DFT results

When NiCuH [P4/mmm] is calculated with r2SCAN+rVV10, the volumetric mass density is 8.60 g cm⁻³, the energy relative to the most stable decomposition products is 6 meV/atom, the cohesive energy per atom is 3.80 eV/atom and the electronic density of states at the Fermi level N(E_F) is 0.22 per eV per atom. When Ti2ON2 [Iba2] is calculated with DFT (r2SCAN), the volumetric mass density is 4.43 g cm⁻³ and the cohesive energy per atom is 6.49 eV/atom.